Calculated properties

Lu5Si3 (P63/mcm)
functional: DFT (r2SCAN)
enthalpy of formation: -0.76 eV per atom

monoclinic Ra5Ba3Te8I8 (Cm), gap: HSE06, wavelength: 589, thickness: 500
functional: an independent-particle absorption spectrum (r2SCAN, shifted to HSE06's gap)
calculated absorption onset relative to the band gap: 0.05 eV
refractive index at 589 nm: 2.39
Δn(589 nm): 0.466

NbO(PO4) (P4/n)
functional: a symmetry test for piezoelectricity
maximum energy harvesting figure of merit e31,f²/ε: 0.0 GPa
piezoelectric d coefficient for hydrostatic loading: 0.0 pC/N
largest shear piezoelectric strain constant: 0.0 pC/N
k²_max (thickness-shear mode): 0.0 %

Ca(OH)F (P21/m)
functional: DFT (r2SCAN)
enthalpy of formation: -2.84 eV per atom

monoclinic PdP4 (P2_1/c)
functional: DFT (r2SCAN)
total magnetic moment per atom: 0.00 μB per atom

monoclinic Cu2SiS3 (Cc)
functional: DFT (r2SCAN)
electron effective mass: 0.33 m0

trigonal Y4ZrIn3 (P-31m)
functional: DFT (r2SCAN)
total magnetic moment per atom: 0.00 μB per atom

Ce2SbON (P42/mmc)
functional: DFT (r2SCAN)
frequency shift per unit pressure of the highest Gamma-point phonon: 4.87 cm⁻¹ per GPa
Grüneisen constant of the highest-wavenumber vibration at the Brillouin zone centre: 0.75
pressure coefficient of the highest-frequency Raman mode: 4.87 cm⁻¹ per GPa
minimum Grüneisen parameter of zone-center modes above 50 cm⁻¹: 0.75
bulk modulus B under hydrostatic conditions: 79 GPa
ω_max(Γ) without LO-TO splitting: 517 1/cm

monoclinic KNa2B3O6 (P2_1/c)
functional: DFT (r2SCAN)
remark: without LO-TO splitting
highest phonon wavenumber at q = 0 (without LO–TO splitting): 1574 1/cm

PdBrF (P3m1)
functional: rev-vdW-DF2
ρ_calc: 5.51 g/cm^3
formation energy ΔEcp relative to the most competing phases: -14 meV per atom

zinc-blende SrO
functional: hybrid DFT (HSE06)
calculated smallest valence-to-conduction band separation at the same k-point: 4.77 eV
ρ_calc: 3.97 g/cm^3
formation energy ΔEcp relative to the most competing phases: 171 meV per atom
measured: SrO (phase not stated): smallest direct gap = 5.79 eV (2 K, at X); SrO (rock salt, Fm-3m): density = 4.99 g/cm³ (300 K, X-ray density)

hexagonal TlBiS2 (P6_3/mmc)
functional: r2SCAN+rVV10
total magnetic moment per atom: 0.00 μB per atom